Calculations on CaCo (R3̄m) with r²SCAN+rVV10 yield an absolute value of eQV_zz/h at the cobalt nucleus of 4.40 MHz and a position of the highest-frequency peak in the cobalt NQR spectrum of 0.944 MHz.
With r²SCAN, we obtain for AcNiPuS4 (P-1) an average volume of nickel atoms by Bader partitioning of 11.7 Å^3, an average volume of actinium atoms by Bader partitioning of 23.8 Å^3, an average volume of plutonium atoms by Bader partitioning of 19.6 Å^3 and an average volume of sulfur atoms by Bader partitioning of 25.3 Å^3.
Calculations on Th3As4 (I-43d) with r²SCAN+rVV10 yield a mean energy of the filled arsenic 4p states measured from the valence band edge of -2.17 eV.
With r²SCAN, we obtain for SrRh6As4 (P-6m2) a product of resistivity and electron mean free path along the least favourable axis of 19.2 ×10⁻¹⁶ Ω m².
With r²SCAN, we obtain for ZrTi₃In₃ (P6₃/m) a magnetization of 0.028 T and a Fermi-level spin polarization of -12 %.
Calculations on Li2Mg2RuPdSn2 (P-4m2) with r²SCAN yield a reflectance dip wavelength of 480 nm and a reflectivity at the dip of 31 %.
With r²SCAN+U, we obtain for V6O11F (P1) an electron effective mass at 2° from the b axis of 1.0 m_e, a me* at 3° from the (100) plane normal of 3.4 m_e and an electron mass 3° off the ab-plane normal of 37 m_e.
Calculations on MnCoB (Fmmm) with r²SCAN yield a site-resolved magnetic moment (Co) of 1.49 Bohr magnetons.